{"formula": "a-InGaZnO4 (low density, 5.53 g/cc)", "case": "O atom (bonded to 1 In, 1 Ga and 1 Zn; to 1 In, 1 Ga and 2 Zn without the defect; 1.64 Å from the defect) at interstitial H (charge +1; as a hydroxyl; nearest metals Ga at 2.5 Å, In at 2.7 Å, In at 2.7 Å, In at 2.8 Å and Zn at 3.1 Å)", "xc": "r²SCAN", "remark": "such values missed their lab check; a learned potential made the glass; the sign means little, as η is near 1", "¹⁷O NMR quadrupolar coupling parameter C_Q [MHz]": 4.04, "electric field gradient asymmetry parameter": 1}